{"compound": "ScTaRh2Bi2", "space_group": "Pmn21", "method": "r2SCAN", "number of 3d electrons per scandium atom in filled states": 1.8, "VBM-referenced center of mass of the occupied Sc 3d partial DOS [eV]": -2.00, "number of 5d electrons per tantalum atom in filled states": 3.8, "VBM-referenced center of mass of the occupied Ta 5d partial DOS [eV]": -2.62, "number of 4d electrons per rhodium atom in filled states": 8.4, "VBM-referenced center of mass of the occupied Rh 4d partial DOS [eV]": -3.05}
{"compound": "ZrRuRhZn", "space_group": "Pmmm, No. 47", "method": "r2SCAN", "number of 3d electrons per zinc atom in filled states": 9.9, "centre of gravity of the occupied Zn 3d states with respect to the Fermi energy [eV]": -6.82}
{"compound": "Sr3Pt4Sn4", "space_group": "I-43m", "method": "r2SCAN", "number of 5d electrons per platinum atom in filled states": 9.2, "centre of gravity of the occupied Pt 5d states with respect to the Fermi energy [eV]": -3.32, "number of 5s electrons per tin atom in filled states": 1.5, "centre of gravity of the occupied Sn 5s states with respect to the Fermi energy [eV]": -7.68, "number of 5p electrons per tin atom in filled states": 3.0, "centre of gravity of the occupied Sn 5p states with respect to the Fermi energy [eV]": -3.08}
{"compound": "TiRuRhSb", "space_group": "I-4m2", "method": "r2SCAN", "number of 3d electrons per titanium atom in filled states": 2.8, "centre of gravity of the occupied Ti 3d states with respect to the Fermi energy [eV]": -2.76, "number of 4d electrons per ruthenium atom in filled states": 7.6, "centre of gravity of the occupied Ru 4d states with respect to the Fermi energy [eV]": -2.74, "number of 4d electrons per rhodium atom in filled states": 8.4, "centre of gravity of the occupied Rh 4d states with respect to the Fermi energy [eV]": -3.29}
{"compound": "Bi3ScO6", "space_group": "P21/c, No. 14", "method": "r2SCAN", "number of 6s electrons per bismuth atom in filled states": 1.8, "VBM-referenced center of mass of the occupied Bi 6s partial DOS [eV]": -8.34, "number of 6p electrons per bismuth atom in filled states": 1.3, "VBM-referenced center of mass of the occupied Bi 6p partial DOS [eV]": -3.87, "number of 3d electrons per scandium atom in filled states": 1.2, "VBM-referenced center of mass of the occupied Sc 3d partial DOS [eV]": -3.04}
{"compound": "C11H10N2O5", "space_group": "P-1", "method": "r2SCAN+rVV10", "number of 2p electrons per nitrogen atom in filled states": 2.7, "VBM-referenced center of mass of the occupied N 2p partial DOS [eV]": -5.56}
{"compound": "K2Ni(C4O2S2)2·2H2O", "space_group": "P21/c, No. 14", "method": "r2SCAN+rVV10", "number of 2p electrons per carbon atom in filled states": 2.3, "VBM-referenced center of mass of the occupied C 2p partial DOS [eV]": -6.21, "number of 2p electrons per oxygen atom in filled states": 4.7, "VBM-referenced center of mass of the occupied O 2p partial DOS [eV]": -5.07, "number of 3p electrons per sulfur atom in filled states": 4.3, "VBM-referenced center of mass of the occupied S 3p partial DOS [eV]": -3.49}
{"compound": "TiV3W4", "space_group": "Pmmm, No. 47", "method": "r2SCAN", "number of 3d electrons per titanium atom in filled states": 2.9, "centre of gravity of the occupied Ti 3d states with respect to the Fermi energy [eV]": -1.58, "number of 3d electrons per vanadium atom in filled states": 3.9, "centre of gravity of the occupied V 3d states with respect to the Fermi energy [eV]": -1.59, "number of 5d electrons per tungsten atom in filled states": 5.1, "centre of gravity of the occupied W 5d states with respect to the Fermi energy [eV]": -2.09}
{"compound": "YNiPb", "space_group": "Pnma", "method": "r2SCAN", "number of 4d electrons per yttrium atom in filled states": 2.1, "centre of gravity of the occupied Y 4d states with respect to the Fermi energy [eV]": -2.15, "number of 3d electrons per nickel atom in filled states": 8.9, "centre of gravity of the occupied Ni 3d states with respect to the Fermi energy [eV]": -1.57, "number of 6s electrons per lead atom in filled states": 1.5, "centre of gravity of the occupied Pb 6s states with respect to the Fermi energy [eV]": -9.28}
{"compound": "AgCrF4", "space_group": "Pmna, No. 53", "method": "r2SCAN+U", "number of 4d electrons per silver atom in filled states": 9.9, "VBM-referenced center of mass of the occupied Ag 4d partial DOS [eV]": -1.01, "number of 3d electrons per chromium atom in filled states": 3.8, "VBM-referenced center of mass of the occupied Cr 3d partial DOS [eV]": -2.77, "number of 2p electrons per fluorine atom in filled states": 5.6, "VBM-referenced center of mass of the occupied F 2p partial DOS [eV]": -4.41}
{"compound": "Zr12TiAl3", "space_group": "P4/mmm, No. 123", "method": "r2SCAN", "number of 4d electrons per zirconium atom in filled states": 3.1, "centre of gravity of the occupied Zr 4d states with respect to the Fermi energy [eV]": -1.49, "number of 3d electrons per titanium atom in filled states": 2.7, "centre of gravity of the occupied Ti 3d states with respect to the Fermi energy [eV]": -1.15, "number of 3p electrons per aluminum atom in filled states": 2.4, "centre of gravity of the occupied Al 3p states with respect to the Fermi energy [eV]": -2.25}
{"compound": "SrPtGe2Si", "space_group": "I4mm", "method": "r2SCAN", "number of 3p electrons per silicon atom in filled states": 2.9, "centre of gravity of the occupied Si 3p states with respect to the Fermi energy [eV]": -3.60}
{"compound": "Y3Ga12Al", "space_group": "P4/mmm", "method": "r2SCAN", "number of 3p electrons per aluminum atom in filled states": 1.8, "centre of gravity of the occupied Al 3p states with respect to the Fermi energy [eV]": -5.47}
{"compound": "SrCa2Ag2Sn2", "space_group": "R-3m, No. 166", "method": "r2SCAN", "number of 4d electrons per silver atom in filled states": 9.9, "centre of gravity of the occupied Ag 4d states with respect to the Fermi energy [eV]": -4.98, "number of 5s electrons per tin atom in filled states": 1.6, "centre of gravity of the occupied Sn 5s states with respect to the Fermi energy [eV]": -7.42, "number of 5p electrons per tin atom in filled states": 4.2, "centre of gravity of the occupied Sn 5p states with respect to the Fermi energy [eV]": -1.81}
{"compound": "Sc2Se3", "space_group": "C2/c, No. 15", "method": "r2SCAN", "number of 3d electrons per scandium atom in filled states": 1.6, "number of 4p electrons per selenium atom in filled states": 4.7, "VBM-referenced center of mass of the occupied Se 4p partial DOS [eV]": -2.41}
{"compound": "Hf2TcRu", "space_group": "Fm-3m, No. 225", "method": "r2SCAN", "number of 5d electrons per hafnium atom in filled states": 2.9, "centre of gravity of the occupied Hf 5d states with respect to the Fermi energy [eV]": -2.16, "number of 4d electrons per technetium atom in filled states": 6.3, "centre of gravity of the occupied Tc 4d states with respect to the Fermi energy [eV]": -1.58, "number of 4d electrons per ruthenium atom in filled states": 7.4, "centre of gravity of the occupied Ru 4d states with respect to the Fermi energy [eV]": -2.18}
{"compound": "ScHf3Pt2", "space_group": "Pmc21, No. 26", "method": "r2SCAN", "number of 3d electrons per scandium atom in filled states": 1.8, "centre of gravity of the occupied Sc 3d states with respect to the Fermi energy [eV]": -1.88, "number of 5d electrons per hafnium atom in filled states": 3.0, "centre of gravity of the occupied Hf 5d states with respect to the Fermi energy [eV]": -2.46, "number of 5d electrons per platinum atom in filled states": 8.7, "centre of gravity of the occupied Pt 5d states with respect to the Fermi energy [eV]": -4.37}
{"compound": "TlBiCd2O6", "space_group": "P21/c, No. 14", "method": "r2SCAN", "number of 6p electrons per bismuth atom in filled states": 1.1, "VBM-referenced center of mass of the occupied Bi 6p partial DOS [eV]": -3.76, "number of 4d electrons per cadmium atom in filled states": 9.9, "VBM-referenced center of mass of the occupied Cd 4d partial DOS [eV]": -6.26, "number of 2p electrons per oxygen atom in filled states": 5.1, "VBM-referenced center of mass of the occupied O 2p partial DOS [eV]": -1.90}
{"compound": "RbLi2YBr6", "space_group": "R3", "method": "r2SCAN+rVV10", "number of 4p electrons per rubidium atom in filled states": 6.0, "VBM-referenced center of mass of the occupied Rb 4p partial DOS [eV]": -8.87, "number of 4d electrons per yttrium atom in filled states": 1.6, "number of 4p electrons per bromine atom in filled states": 5.6, "VBM-referenced center of mass of the occupied Br 4p partial DOS [eV]": -1.19}
{"compound": "AgSiTeO6", "space_group": "C2/c, No. 15", "method": "r2SCAN", "number of 4d electrons per silver atom in filled states": 9.4, "VBM-referenced center of mass of the occupied Ag 4d partial DOS [eV]": -2.53, "number of 3p electrons per silicon atom in filled states": 0.8, "VBM-referenced center of mass of the occupied Si 3p partial DOS [eV]": -5.48, "number of 5s electrons per tellurium atom in filled states": 0.8, "VBM-referenced center of mass of the occupied Te 5s partial DOS [eV]": -10.32}
{"compound": "Ag2ZnF8", "space_group": "P4/mcc, No. 124", "method": "r2SCAN", "number of 3d electrons per zinc atom in filled states": 9.9, "VBM-referenced center of mass of the occupied Zn 3d partial DOS [eV]": -3.25, "number of 4d electrons per silver atom in filled states": 8.9, "VBM-referenced center of mass of the occupied Ag 4d partial DOS [eV]": -2.99, "number of 2p electrons per fluorine atom in filled states": 5.6, "VBM-referenced center of mass of the occupied F 2p partial DOS [eV]": -2.35}
{"compound": "FeNi2Zn", "space_group": "I4/mmm, No. 139", "method": "r2SCAN", "number of 3d electrons per iron atom in filled states": 6.6, "centre of gravity of the occupied Fe 3d states with respect to the Fermi energy [eV]": -3.55, "number of 3d electrons per nickel atom in filled states": 8.9, "centre of gravity of the occupied Ni 3d states with respect to the Fermi energy [eV]": -2.34, "number of 3d electrons per zinc atom in filled states": 10, "centre of gravity of the occupied Zn 3d states with respect to the Fermi energy [eV]": -7.58}
{"compound": "Ni2TeO6", "space_group": "P42/mnm", "method": "r2SCAN+U", "number of 2p electrons per oxygen atom in filled states": 5.0, "centre of gravity of the occupied O 2p states with respect to the Fermi energy [eV]": -3.30}
{"compound": "Co2O3F", "space_group": "Cmcm, No. 63", "method": "r2SCAN+U", "number of 3d electrons per cobalt atom in filled states": 7.0, "centre of gravity of the occupied Co 3d states with respect to the Fermi energy [eV]": -3.51, "number of 2p electrons per oxygen atom in filled states": 4.9, "centre of gravity of the occupied O 2p states with respect to the Fermi energy [eV]": -3.54, "number of 2p electrons per fluorine atom in filled states": 5.6, "centre of gravity of the occupied F 2p states with respect to the Fermi energy [eV]": -4.86}
{"compound": "LaPdZnGe2", "space_group": "I-4m2, No. 119", "method": "r2SCAN", "number of 3d electrons per zinc atom in filled states": 9.9, "centre of gravity of the occupied Zn 3d states with respect to the Fermi energy [eV]": -7.77, "number of 4s electrons per germanium atom in filled states": 1.4, "centre of gravity of the occupied Ge 4s states with respect to the Fermi energy [eV]": -9.06, "number of 4p electrons per germanium atom in filled states": 3.1, "centre of gravity of the occupied Ge 4p states with respect to the Fermi energy [eV]": -3.21}
{"compound": "Co7(HPO4)4(PO4)2", "space_group": "P-1, No. 2", "method": "r2SCAN+U", "number of 2p electrons per oxygen atom in filled states": 5.1, "VBM-referenced center of mass of the occupied O 2p partial DOS [eV]": -4.00}
{"compound": "Cs2GdScSe4", "space_group": "P-3m1, No. 164", "method": "r2SCAN+rVV10", "number of 4p electrons per selenium atom in filled states": 4.9, "VBM-referenced center of mass of the occupied Se 4p partial DOS [eV]": -1.57}
{"compound": "Cu2MnGaTe4", "space_group": "I-42m, No. 121", "method": "r2SCAN+rVV10", "number of 3d electrons per copper atom in filled states": 9.8, "centre of gravity of the occupied Cu 3d states with respect to the Fermi energy [eV]": -2.30, "number of 3d electrons per manganese atom in filled states": 5.4, "centre of gravity of the occupied Mn 3d states with respect to the Fermi energy [eV]": -3.23, "number of 4s electrons per gallium atom in filled states": 1.2, "centre of gravity of the occupied Ga 4s states with respect to the Fermi energy [eV]": -7.19}
{"compound": "Fe2WGa", "space_group": "Fm-3m, No. 225", "method": "r2SCAN", "number of 4p electrons per gallium atom in filled states": 2.7, "centre of gravity of the occupied Ga 4p states with respect to the Fermi energy [eV]": -4.28}
{"compound": "Ti4CrGa3", "space_group": "I4/mmm, No. 139", "method": "r2SCAN", "number of 3d electrons per titanium atom in filled states": 2.9, "centre of gravity of the occupied Ti 3d states with respect to the Fermi energy [eV]": -1.98, "number of 3d electrons per chromium atom in filled states": 5.2, "centre of gravity of the occupied Cr 3d states with respect to the Fermi energy [eV]": -1.68, "number of 4s electrons per gallium atom in filled states": 1.1, "centre of gravity of the occupied Ga 4s states with respect to the Fermi energy [eV]": -7.45}
{"compound": "LuScO3", "space_group": "P63cm", "method": "r2SCAN", "number of 5d electrons per lutetium atom in filled states": 1.2, "VBM-referenced center of mass of the occupied Lu 5d partial DOS [eV]": -2.56, "number of 4f electrons per lutetium atom in filled states": 14, "VBM-referenced center of mass of the occupied Lu 4f partial DOS [eV]": -1.61, "number of 3d electrons per scandium atom in filled states": 1.2, "VBM-referenced center of mass of the occupied Sc 3d partial DOS [eV]": -2.98}
{"compound": "KPa(PO4)2", "space_group": "P-3, No. 147", "method": "r2SCAN", "number of 3p electrons per potassium atom in filled states": 6.0, "VBM-referenced center of mass of the occupied K 3p partial DOS [eV]": -11.00, "number of 6d electrons per protactinium atom in filled states": 1.6, "VBM-referenced center of mass of the occupied Pa 6d partial DOS [eV]": -4.31, "number of 5f electrons per protactinium atom in filled states": 1.4, "VBM-referenced center of mass of the occupied Pa 5f partial DOS [eV]": -2.76}